Calculated properties

Within binary-encounter-Bethe (BEB) theory on Hartree-Fock orbitals with an ωB97M-V threshold, gaseous B(CF3) (name: (trifluoromethyl)boron) (remark: not checked against measurements) is found to have an electron-impact ionization rate coefficient (Maxwellian electrons, kT = 2 eV) of 9.2e-17 m³/s, an electron-impact ionization rate coefficient (Maxwellian electrons, kT = 3 eV) of 7.4e-16 m³/s, an electron-impact ionization rate coefficient (Maxwellian electrons, kT = 5 eV) of 5e-15 m³/s and an electron-impact ionization rate coefficient (Maxwellian electrons, kT = 10 eV) of 2.9e-14 m³/s.
Within r²SCAN+rVV10, HBr/a-HfO2 (coverage 5.0 nm⁻², clean starting surface) (surface area of 1.20 nm² per cell) (remark: a rebuilt layer, which a real surface needn't reach; one patch of a glass that a learned potential made) is found to have a mean Bader charge (added Br bonded to 1 Hf) of -0.64 e and a mean Br-Hf bond length (added Br bonded to 1 Hf) of 2.610 Å.
Within transition-state theory on rev-vdW-DF2//r²SCAN+rVV10, MoO2Cl2 adsorbed on a full inhibitor layer of phenol (bound by phenol → C6H5O* + H*; 1.7 per nm²), less one molecule per cell, on amorphous Si3N4 with 4.3 NH2 and 4.3 NH per nm² (1.16 nm² cell, gas at 10 Pa) (remark: not checked against measurements; one patch of a glass that a learned potential made; the slab has a lower form; with estimated vibrations) is found to have a log10 of the equilibrium fractional coverage by the intact molecule, ignoring reactions (400 °C) of -5.4.
Within r²SCAN+rVV10, Ruddlesden-Popper-type Sr4Ti3O10 ((001) film at +1% biaxial strain, space group Fmm2, the ideal Ruddlesden-Popper cell's axes a ≤ b) (remark: this method missed its lab check; functionals disagree on whether it's polar; the cell is polar, so this may be a frozen ferroelectric's response; r2SCAN+rVV10 missed a lab check of how strain shifts anatase's soft mode) is found to have a soft-mode frequency along a of 64 cm-1, a soft-mode frequency along b of 64 cm-1, a soft-mode frequency along c of 180 cm-1, a soft-mode share of the ionic permittivity along a of 0.56, a soft-mode share of the ionic permittivity along b of 0.56 and a soft-mode share of the ionic permittivity along c of 0.28.
HCl on a Si(100)-(2×1) slab whose dimer atoms each carry one F (molecular adsorbate, areal density 0.85 nm⁻²) was studied in r²SCAN+rVV10, where its net Bader charge on the adsorbate equals 0.03 e and its vacuum level shift on adsorption equals -0.10 eV.
Within HSE, N replacing O (N_O) in quartz-type germanium(IV) oxide (charge +1, spin 1, about C1 symmetry, nucleus: O with 2 Ge at 1.74 to 1.75 Å, 3.16 Å from the atom with the most spin) (remark: a lower, rearranged state exists) is found to have a net p spin on the atom (in its PAW sphere) of 0.008 electrons.
The reaction Hf(NO3)4 → HfN4O12* (with its ring open) at a full inhibitor layer of acetylacetone (enol) (bound by Hacac → C5H7O2* + ½ H2; 2.5 per nm²) on bare Ru(0001) surface (A = 1.57 nm² per cell) was studied in optB88-vdW//r²SCAN+rVV10 (remark: not checked against measurements; the inhibitors move aside, over an unknown barrier), where its reaction energy (from the separated reactants to the adsorbed products) equals -3.88 eV.
Within r²SCAN on HSE06 geometries, the H–Ga complex (H_i–Ga_Si) in α-quartz silicon(IV) oxide (charge +1, spin 1/2, about C1 symmetry, nucleus: O with 2 Si at 1.58 to 1.64 Å, 2.56 Å from the atom with the most spin) (remark: HSE06, which gave the structure, may spread the hole too far; in a test radical the isotropic part was over 25% off the all-electron value) is found to have an isotropic ¹⁷O hyperfine coupling a of -6.05 MHz and an axial ¹⁷O hyperfine coupling b (A∥ = a + 2b) of -12.2 MHz.
Within r²SCAN, copper at the coincidence-lattice interface between the (0001) face of Ru and the (001) face of TiN (1 solute per 1.01 nm², 16:11 surface unit cell match, twist angle 4.3°, TiN strain 3.1% and -0.2%) (remark: this method missed its lab check; an idealized interface, with no sites tried inside the TiN; may not be fully relaxed) is found to have a Rice-Wang change in the work of separation per solute atom (negative if embrittling) (solute on the Ru fracture surface) of 0.37 eV and a change in the work of separation per area (solute on the Ru fracture surface) of 0.06 J/m².
Within harmonic transition-state theory on RPBE//rev-vdW-DF2, the reaction NbHCp2* → NbCp2* + H* on Si-terminated NbSi2(10-12) (remark: the surface itself rearranges; the barrier may be far too high, as the path may not begin at the reactant's lowest pose) is found to have a log10 of the forward rate constant in s⁻¹ (200 °C) of 1.8, a log10 of the forward rate constant in s⁻¹ (300 °C) of 3.8, a log10 of the forward rate constant in s⁻¹ (400 °C) of 5.2 and a log10 of the backward rate constant in s⁻¹ (300 °C, per site at unit coverages) of 5.8.
An O atom (bonded to 2 In, 1 Ga and 1 Zn at 1.91 to 2.20 Å) in a-In–Ga–Zn–O with cation ratio In:Ga:Zn = 1:1:4 (defect-free, melt-quenched sample 3) was studied in LAK on r²SCAN geometries (remark: such values missed their lab check; a learned potential made the glass), where its quadrupole coupling C_Q of ¹⁷O equals 1.59 MHz.
Within rev-vdW-DF2, the CH2CCH2 adsorbate on the mixed molybdenum/nitrogen termination of beta-Mo2N(001) (remark: this method missed its lab check on binding energies) is found to have a harmonic free energy of adsorption at 10 Pa (200 °C) of -1.66 eV, a harmonic free energy of adsorption at 10 Pa (300 °C) of -1.38 eV and a harmonic free energy of adsorption at 10 Pa (400 °C) of -1.11 eV.
An isolated 1.28 nm thick (0001) slab of tungsten monocarbide (space group P-6m2) (9 atomic layers, W-terminated on both sides, T = 300 K, transport along [11-20], projected onto atomic spheres) was studied in r²SCAN, where its share of the ballistic conductance (layer 1 from the top, W) equals 28.2 %, its share of the ballistic conductance (layer 2 from the top, C) equals 3.1 %, its share of the ballistic conductance (layer 3 from the top, W) equals 11.8 %, its share of the ballistic conductance (layer 4 from the top, C) equals 1.2 % and its share of the ballistic conductance (layer 5 from the top, W) equals 11.3 %.
A Zn atom (bonded to 4 O; 3.83 Å from the defect) at an O vacancy holding two H (charge 0; as two H on metals; the missing O was bonded to 1 In, 1 Ga and 2 Zn; nearest metals In at 1.9 Å, Zn at 2.4 Å, Zn at 2.4 Å, Ga at 2.7 Å and Zn at 3.4 Å) in a-In–Ga–Zn–O with cation ratio In:Ga:Zn = 1:1:2 was studied in LAK on r²SCAN geometries (remark: such values missed their lab check; a learned potential made the glass; includes a lasting rearrangement of the glass), where its quadrupole coupling C_Q of ⁶⁷Zn equals -13.4 MHz.
Within ωB97M-V/C-PCM//B3LYP-D4, the aqueous oxidation of the Si-H bond of Si(SiH3)2F-H (a cluster model of silicon) by H2O2 with HF (3 additional explicit water molecules, 1 M preassociated etchant, single-step oxidation) (remark: this method missed its lab check; the change with temperature is unreliable) is found to have a log10 of the Eyring rate per bond in s⁻¹ (80 °C, 1 mol/L of preassociated etchant) of -4.7.
Within r²SCAN ΔSCF on r²SCAN+rVV10 geometries, a surface Mo atom (bonded to H and 10 Mo, and to C of the adsorbate; level with the adsorbate-free surface's top heavy atom) beside intact adsorbed MeCHO on pristine Mo(110) (surface concentration Γ = 0.89 nm⁻²) is found to have a core-level Mo 3d5/2 binding energy (from the Fermi level, calibrated to one measured line) of 227.74 eV, a core-level Mo 3d5/2 binding-energy shift (relative to the substrate's own line) of -0.16 eV, an initial-state part of the Mo 3d5/2 shift (relative to the substrate's own line) of -0.03 eV and a final-state (screening) part of the Mo 3d5/2 shift (relative to the substrate's own line) of -0.13 eV.